Calculated properties

According to PBE+D3(BJ), a neutral Se vacancy (V_Se) (site 3 of 4) in tantalum tungsten selenide TaW3Se8 (Pmm2) (24-atom cell) (remark: doubtful) has an electronic DOS in a window of about ±0.4 eV centered on the Fermi energy of 0.310 states/eV per atom.

According to SCAN, parkerite-type Bi2Rh3S2 has an electronic DOS in a window of about ±0.4 eV centered on the Fermi energy of 0.347 states/eV per atom.

At the LDA level, δ-WN (P-6m2) shows an electronic DOS in a window of about ±0.4 eV centered on the Fermi energy of 0.502 states/eV per atom.

According to PBEsol, Ru3Pt (Imm2) has an electronic DOS in a window of about ±0.4 eV centered on the Fermi energy of 1.055 states/eV per atom, an isotropically averaged Drude plasma energy of 6.370 eV and a ⟨ρλ⟩ (orientational average) of 5.890 10⁻¹⁶ Ω m².

At the LDA level, a nanosheet of hafnium telluride HfTe2 shows an electronic DOS in a window of about ±0.4 eV centered on the Fermi energy of 0.189 states/eV per atom.

According to WC, Se (Pm-3m) has an electronic DOS in a window of about ±0.4 eV centered on the Fermi energy of 0.511 states/eV per atom.

At the BLYP level, an Au-for-Cu substitution (Au_Cu) (site 3 of 3) in intermetallic Pd3Cu3In2 (Pmm2) (8.33% Au) shows an electronic DOS in a window of about ±0.4 eV centered on the Fermi energy of 0.328 states/eV per atom.

According to r2SCAN, a vanadium-for-Ti substitution in HfTi2CN2 (I4/mmm) (1 in 10) has an electronic DOS in a window of about ±0.4 eV centered on the Fermi energy of 0.340 states/eV per atom, a spin polarization near the Fermi level of 0.49 %, a net magnetic moment of the simulation cell (spin only) of 1.395 Bohr magnetons and a maximum local spin moment of 1.695 Bohr magnetons.

At the RPBE level, a Zn-for-Al substitution (Zn_Al) (next to 2 Al and 1 In) in ordered LaAl1.5In0.5 (Pmm2) (16.7% Zn) shows an electronic DOS in a window of about ±0.4 eV centered on the Fermi energy of 0.665 states/eV per atom.

According to r²SCAN+D3(BJ), 2H-NbSe2 (P63/mmc) (remark: doubtful) has an electronic DOS in a window of about ±0.4 eV centered on the Fermi energy of 0.695 states/eV per atom.

At the LDA level, Cd substituting for Ag (next to 9 Ag and 3 Sn) in Ag2AuSn (P3m1) (25% Cd) shows an electronic DOS in a window of about ±0.4 eV centered on the Fermi energy of 0.312 states/eV per atom.

According to BLYP, the ruthenium silicide Ru5Si3 (Pbam) has an electronic DOS in a window of about ±0.4 eV centered on the Fermi energy of 0.701 states/eV per atom.

According to LDA (VWN), a Sb-for-S substitution (Sb_S) (next to 3 Nb) in niobium tin sulfide NbSnS4 (P-3m1) (25% Sb) has an electronic DOS in a window of about ±0.4 eV centered on the Fermi energy of 0.379 states/eV per atom.

At the PBE+D3 level, a neutral Al antisite on the Au site (Al_Au) in intermetallic LaAuAl3 (I4mm) (25-atom cell) shows an electronic DOS in a window of about ±0.4 eV centered on the Fermi energy of 0.275 states/eV per atom.

According to PBE, a neutral Hf vacancy (V_Hf) in HfTiCN (P4/mmm) (under -1% of biaxial strain in the (001) plane (on the ordered crystal's own axes), 32-atom cell) has an electronic DOS in a window of about ±0.4 eV centered on the Fermi energy of 0.210 states/eV per atom.

At the PBEsol level, a Fe-for-Co substitution (Fe_Co) in intermetallic V6IrCo (Pm-3) (1 in 4) shows an electronic DOS in a window of about ±0.4 eV centered on the Fermi energy of 0.879 states/eV per atom.

At the PBE level, a neutral Mo vacancy (V_Mo) in intermetallic NbMo (Cmmm) (under -1.5% of biaxial strain in the (100) plane, 32-atom cell) shows an electronic DOS in a window of about ±0.4 eV centered on the Fermi energy of 0.756 states/eV per atom.

At the r2SCAN level, AlGaNP (Pmm2) (remark: doubtful) shows an electronic DOS in a window of about ±0.4 eV centered on the Fermi energy of 0.029 states/eV per atom.

At the AM05 level, Li substituting for Hg in HgGeN2 (P3m1) (11.1% Li) (remark: doubtful) shows an electronic DOS in a window of about ±0.4 eV centered on the Fermi energy of 0.191 states/eV per atom.

At the PBEsol level, Mg substituting for Li in Li2CuP (P63/mmc) (1 in 16) shows an electronic DOS in a window of about ±0.4 eV centered on the Fermi energy of 0.086 states/eV per atom.

At the r2SCAN level, the zirconium vanadium tungsten silicide Zr2VW3Si3 (Amm2) shows an electronic DOS in a window of about ±0.4 eV centered on the Fermi energy of 0.658 states/eV per atom and an E_mix (ref. ZrWSi and VWSi, both P-62m) of 33.37 meV per atom.

According to PBE, ZrB2 (Cmmm) has an electronic DOS in a window of about ±0.4 eV centered on the Fermi energy of 0.099 states/eV per atom, an isotropically averaged Drude plasma energy of 4.404 eV and a ⟨ρλ⟩ (orientational average) of 22.98 10⁻¹⁶ Ω m².

According to PBE, a neutral N vacancy (V_N) (site 4 of 8) in Al3As3N8 (Pm) (28-atom cell) has an electronic DOS in a window of about ±0.4 eV centered on the Fermi energy of 0.131 states/eV per atom.

At the r2SCAN level, a neutral Hf-on-W antisite in HfWN2 (P-6m2) (36-atom cell) shows an electronic DOS in a window of about ±0.4 eV centered on the Fermi energy of 0.143 states/eV per atom.

According to PBE, an Al-for-Si substitution (Al_Si) (site 3 of 4) in ordered Hf0.5Ti0.5Si2 (Amm2) (5% Al) has an electronic DOS in a window of about ±0.4 eV centered on the Fermi energy of 0.272 states/eV per atom.

At the LDA level, a neutral H interstitial in Cu (Fm-3m) (27-atom cell) shows an electronic DOS in a window of about ±0.4 eV centered on the Fermi energy of 0.290 states/eV per atom.

According to PBEsol, Cd substituting for Ag (site 3 of 4) in AgAlTe2 (Pm) (12.5% Cd) has an electronic DOS in a window of about ±0.4 eV centered on the Fermi energy of 0.468 states/eV per atom.

At the r2SCAN level, a Bi-for-Si substitution (Bi_Si) (site 2 of 4) in titanium platinum nickel silicide Ti2PtNiSi4 (Pm) (25% Bi) shows an electronic DOS in a window of about ±0.4 eV centered on the Fermi energy of 0.642 states/eV per atom.

According to PBEsol, NbNiSi (F-43m) (remark: doubtful) has an electronic DOS in a window of about ±0.4 eV centered on the Fermi energy of 0.855 states/eV per atom.

According to PBEsol, a neutral As antisite on the Ta site (As_Ta) (next to 2 As and 4 P) in ordered TaAs0.5P0.5 (Imm2) (36-atom cell) has an electronic DOS in a window of about ±0.4 eV centered on the Fermi energy of 0.294 states/eV per atom.

At the PBEsol level, a neutral Nb vacancy (V_Nb) in A15 PtNb3 (Pm-3n) (32-atom cell) (remark: doubtful) shows an electronic DOS in a window of about ±0.4 eV centered on the Fermi energy of 0.966 states/eV per atom.

At the PBEsol level, the lithium silver fluoride Li2AgF6 (P42/mnm) (remark: doubtful) shows an electronic DOS in a window of about ±0.4 eV centered on the Fermi energy of 0.356 states/eV per atom.